{"formula": "polar orthorhombic HfO2", "sg": "#29", "case": "Mg(Hf)–Mg(Hf) pair, charge -1, spin 1/2, about C1 symmetry, nucleus: Hf with 7 O at 2.06 to 2.28 Å, 4.14 Å from the atom with the most spin", "xc": "r2SCAN on HSE06 geometries", "remark": "this charge is never the stable one; the electron may be partly the host's own", "integrated spin magnetization in the atom's Voronoi volume [electrons]": 0.000}
{"formula": "Si", "case": "Ga(Si)–Mn(i) pair, charge +1, spin 5/2, about C3v symmetry, nucleus: Si with 4 Si at 2.34 to 2.36 Å, 4.86 Å from the atom with the most spin, mean of 3 alike", "xc": "HSE06", "integrated spin magnetization in the atom's Voronoi volume [electrons]": 0.022, "s contribution to the site's PAW-sphere spin magnetisation [electrons]": 0.002, "integrated p spin density inside the atomic PAW sphere [electrons]": 0.009, "integrated d spin density inside the atomic PAW sphere [electrons]": 0.001}
{"formula": "hafnon (HfSiO4)", "case": "Y(Hf)–H(i) pair, charge -1, spin 1/2, about C1 symmetry, nucleus: O with 1 Si at 1.65 Å and 2 Hf at 2.13 to 2.20 Å, 2.11 Å from the atom with the most spin", "xc": "r2SCAN on HSE06 geometries", "remark": "this charge is never the stable one", "integrated spin magnetization in the atom's Voronoi volume [electrons]": 0.051}
{"formula": "A-type La2O3", "case": "Y(La)–V(O) pair, charge -1, spin 1/2, on the O site with 6 La at a mean 2.73 Å, about C1 symmetry, nucleus: La with 7 O at 2.37 to 2.91 Å, 3.73 Å from the atom with the most spin", "xc": "DD-PBE0 on HSE06 geometries", "remark": "this charge is never the stable one; the defect's images may have set the spin's place", "integrated spin magnetization in the atom's Voronoi volume [electrons]": 0.078}
{"formula": "4H-SiC", "case": "Al(Si)–F(i) pair, 4H polytype, charge -1, spin 1/2, on the hexagonal site of Si, about C1 symmetry, nucleus: F with 1 Al at 1.77 Å and 1 Si at 1.83 Å, part of the defect, 2.21 Å from the atom with the most spin", "xc": "PBEsol on HSE06 geometries", "remark": "this charge is never the stable one", "integrated spin magnetization in the atom's Voronoi volume [electrons]": 0.063}
{"formula": "zinc-blende GaP", "sg": "F-43m", "case": "Au on Ga's site, charge +1, spin 3/2, about Td symmetry, nucleus: Au with 4 P at 2.42 Å, part of the defect and with the most spin", "xc": "HSE06", "remark": "the ground state is unsure", "integrated spin magnetization in the atom's Voronoi volume [electrons]": 0.497, "s contribution to the site's PAW-sphere spin magnetisation [electrons]": -0.017, "integrated p spin density inside the atomic PAW sphere [electrons]": 0.147, "integrated d spin density inside the atomic PAW sphere [electrons]": 0.276}
{"formula": "zinc-blende SiGe", "sg": "#216", "case": "Zn(i), an ordered alloy, charge +1, spin 1/2, about Td symmetry, nucleus: Ge with 4 Si at 2.40 to 2.41 Å, 4.9 Å from the atom with the most spin, mean of 4 alike", "xc": "DD-PBE0 on HSE06 geometries", "integrated spin magnetization in the atom's Voronoi volume [electrons]": 0.038}
{"formula": "Hf1 O4 Zr1", "sg": "#7", "case": "Si(Hf)–Si(Hf) pair, polar orthorhombic phase, Hf and Zr in alternate (001) planes, charge -1, spin 1/2, about C1 symmetry, nucleus: Zr with 8 O at 2.15 to 2.62 Å, with the most spin", "xc": "PBEsol on HSE06 geometries", "remark": "this charge is never the stable one", "integrated spin magnetization in the atom's Voronoi volume [electrons]": 0.487}
{"formula": "α-Al2O3", "sg": "R-3c", "case": "interstitial Ni, charge +1, spin 1/2, about Ci symmetry, nucleus: Al with 6 O at 1.84 to 1.99 Å, 3.68 Å from the atom with the most spin, mean of 2 alike", "xc": "DD-PBE0 on HSE06 geometries", "integrated spin magnetization in the atom's Voronoi volume [electrons]": 0.001}
{"formula": "In1 P1", "case": "P(In)–P(In) pair, charge +1, spin 1/2, about C1 symmetry, nucleus: In with 4 P at 2.54 to 2.59 Å, 6.42 Å from the atom with the most spin", "xc": "r2SCAN on HSE06 geometries", "remark": "this charge is never the stable one", "integrated spin magnetization in the atom's Voronoi volume [electrons]": 0.023}